Formula  Symmetry  Case  Theory  Remark  Result
orthorhombic Br3LiSn  #36  2D slab, 2-layer slab  r²SCAN+rVV10  -  electron affinity 3.49 eV
MoIr2Rh  Cmcm  Cu substituting for Rh, 1 in 8  vdW-DF-cx  doubtful: it includes the strain energy of another functional's geometry  substitution energy 1.11 eV
orthorhombic Cd4S7Zn3  #44  -  PET-MAD-S 1.6 (machine-learned potential)  -  formation energy -0.90 eV per atom
BaNiGe2  R-3m  (11-20) surface, 4.1 Å film  r2SCAN  -  work function 2.94 eV
cubic CoGeSn  #216  (110) facet, t_film = 10.4 Å  PBEsol  doubtful: the k-mesh, or the interpolation on it, may be too coarse  density of states within about 0.2 eV of the Fermi level 0.694 states/eV per atom
rhombohedral BeCd2S4Zn  #160  (11-20) facet, t_film = 9.6 Å  HSE06  -  electron affinity 3.56 eV
monoclinic AlBGaSb3  #8  -  HSEsol  -  calculated band gap 0.75 eV
tetragonal Al2MgSe4  #111  neutral magnesium vacancy defect, supercell size: 28 atoms  B1WC  -  calculated gap between filled and empty levels 1.410 eV; net spin moment of the cell 2 μB; largest spin moment on one atom 0.287 μB
tetragonal CoSi2WZr  #119  neutral cobalt vacancy defect, supercell size: 25 atoms  HSEsol  -  density of states within about 0.4 eV of the Fermi level 0.408 states/eV per atom; spin polarisation near the Fermi level 9.32 %; net spin moment of the cell 9.359 μB; largest spin moment on one atom 1.827 μB
monoclinic Ge3Se4  #12  (010) facet, t_film = 9.3 Å  r2SCAN  -  mean distance to the nearest neighbour 2.514 Å; distance between the film's outermost nuclei 7.717 Å; shortest distance between two atoms 2.405 Å
monoclinic Ge4NbNi4W3  #6  -  r2SCAN  -  lattice constant a 6.247 Å; lattice constant b 3.627 Å; lattice constant c 7.195 Å; density 11.92 g/cm³; mean distance to the nearest neighbour 2.425 Å; β of the conventional cell 90.92 °
Sc3FeGa3Sn2  P-62m  neutral Fe-on-Sn antisite, 27-atom cell, from the pure elements  PBEsol  -  formation energy 1.89 eV
monoclinic C4Hf2MoN4Ta2Zr3  #12  -  r2SCAN  -  density of states within about 0.4 eV of the Fermi level 0.299 states/eV per atom
monoclinic Br4F2Rb2Ta  #12  (110) facet, t_film = 17.8 Å  HSE06  -  calculated band gap 0.00 eV
orthorhombic Ge8SiSn3  #25  -  r2SCAN  -  calculated gap between filled and empty levels 0.000 eV
rhombohedral Ca3S4Sb2Te2  #166  phosphorus at the sulfur position (next to 3 Ca and 3 Sb), 1/16 substitution  LDA  doubtful: the moment doesn't fit the electron count, so bands are partly filled on this k-mesh  net spin moment of the cell 0.841 μB; largest spin moment on one atom 0.221 μB